First-principles data

With hybrid DFT (HSE06), we obtain for an interstitial As atom in 1T-HfS₂ in P-3m1, trigonal a r_min(As–S), charge state q = +1 of 2.64 Å and a r_min(As–S), charge state q = -1 of 2.21 Å. With r²SCAN+rVV10, we obtain for an As-on-S substitution in hexagonal CdS a r_min(As–S), charge state q = +3 of 2.32 Å, a distance of the As atom from the lattice site, charge +3 of 2.19 Å, a r_min(As–Cd), charge state q = 0 of 2.56 Å and a distance of the As atom from the lattice site, charge 0 of 0.05 Å.